According to r2SCAN, for the best-conducting or the mean polarisation, Y4PdAg3 in Im-3m (remark: above a zero of ε1 at 2.77 eV that is too damped to count) has an energy of the lowest plasmon for the best-conducting or the mean polarisation of 11.52 eV.
According to r2SCAN+rVV10, for the best-conducting or the mean polarisation, orthorhombic copper(II) sulphide in Cmcm has an energy of the lowest plasmon for the best-conducting or the mean polarisation of 1.82 eV.